LAK gives Sc₃Co₂Ge₃ (Cmcm, no. 63) a calculated bandgap of 0.00 eV. PBE+U predicts that CaFe₃Ru₄O₁₂ (Im3̄, no. 204) has a net magnetic moment μ of 0.20 μB/atom. PET-MAD-S 1.6 (machine-learned potential) predicts that GeTiO₃ (P4mm, no. 99) (remark: without LO-TO splitting) has a highest Γ-point phonon frequency of 833 cm^-1. PBE gives HfTiSi₂ (P2₁/m, no. 11) an electronic density of states near the Fermi level (within about 0.2 eV) of 0.269 states/eV per atom. HSE06@PBE gives a 2D form of MoTe₂ a VBM depth below vacuum of 4.96 eV. MACE-MPA-0 (machine-learned potential) predicts that Ir₆PtNi (P6̄m2, no. 187) has a lowest ω_opt(Γ) (< 0 if imaginary) of 72.13 cm^-1. PBE predicts that Dy₆Fe₁₆In₆Al (Fm3̄m, no. 225) has an enthalpy of formation of 0.02 eV/atom. PBEsol gives AsRuO₃ (R3m, no. 160) (+0.8% (0001) biaxial strain) an electronic density of states near the Fermi level (within about 0.2 eV) of 0.607 states/eV per atom, a strain energy of 1.046 meV/atom and an avg. in-plane stress (+ = tension) of 1.629 GPa. PBE gives Cs₂Au₂Br₃Cl₃ (Fmm2, no. 42) (-3.6% biaxial strain parallel to (100), zero out-of-plane strain) an avg. in-plane stress (+ = tension) of -1.114 GPa. r²SCAN gives Cd₃P₂ (P3̄m1, no. 164) an electronic density of states near the Fermi level (within about 0.2 eV) of 0.113 states/eV per atom. r²SCAN predicts that ZrN (P6₃/mmc, no. 194) (-0.5% (112̄0) biaxial strain) (remark: without LO-TO splitting) has a highest Γ-point phonon frequency of 632 cm^-1. PBE predicts that NiAs-type MoN (uniaxial strain ∥ [11̄00]: +1.5%) has a lattice constant a of 2.888 Å, a unit cell dimension c of 5.660 Å, a ρ of 9.020 g/cm3, an average distance from each atom to its closest neighbor of 2.179 Å, a min. N–1NN distance of 2.179 Å and a distance from N to its farthest first-shell neighbor of 2.184 Å. When unstrained MoN (phase not stated) is measured, the density is 9180 kg/m³, or 9.18 g/cm³.